Computed values

| crystal | method | remark | d(ad–Cu), shortest, most stable site [Å] | h<sub>ad</sub> at the global-minimum site (zero at the clean surface's outermost atom) [Å] | Bader charge in the ground-state adsorption site [e] | abs(m<sub>s</sub>) of the adatom from Hirshfeld partitioning, lowest-energy adsorption site [μ_B] |
|---|---|---|---|---|---|---|
| lone W adatom on two epitaxial Cu monolayers strained to the in-plane lattice of the underlying Rh(111) | PBEsol | a lower site may have been missed; the adatom is metastable, as it's lower once it enters or rearranges the surface; it's partly embedded in the top layer; functionals disagree on its spin; the added element's arrangement is assumed | 2.33 | 0.91 | 0.41 | 1.25 |
| lone Ru adatom on two epitaxial Cu monolayers strained to the in-plane lattice of the underlying W(110) | r2SCAN+rVV10 | a lower site may have been missed; the adatom is metastable, as it's lower once it enters or rearranges the surface; the adatom is partly embedded, or the surface buckles under it; functionals disagree on its spin; the added element's arrangement is assumed | 2.45 | 0.13 | -0.16 | 1.28 |